Within r2SCAN meta-GGA, half-Heusler FeTaSb (space group F4̄3m, #216) is found to have a formation energy per atom of -0.20 eV per atom.
Within PBE+U, orthorhombic Mn₂Ni₂MgO₈ (space group Cmce, #64) is found to have a formation energy per atom of -1.57 eV per atom.
orthorhombic Zr₃HfSe₈ (space group Cmmm, #65) was studied in DFT (PBEsol), where its formation energy per atom equals -1.03 eV per atom.
orthorhombic Al₃P₂As (space group Imm2, #44) was studied in PBE+D3 (remark: doubtful: it includes the strain energy of another functional's geometry), where its formation energy per atom equals -0.59 eV per atom.